DFT results

At the r2SCAN+D4 level, Ga2GeSe4 [P-3m1, #164] shows an enthalpy of formation of -0.49 eV/atom. At the r2SCANh level, Cu3Te4V [P-43m, #215] shows an enthalpy of formation of -0.35 eV/atom.